{"compound": "zinc-blende GaP", "space_group": "F-43m", "system": "Nb on Ga's site, with the pure elements as reservoirs", "method": "rev-vdW-DF2 with HSE06 band edges", "remark": "not checked against measurements", "formation energy with the Fermi level at midgap [eV]": 1.83, "preferred defect charge q with the electron chemical potential at mid-gap [e]": 0.00}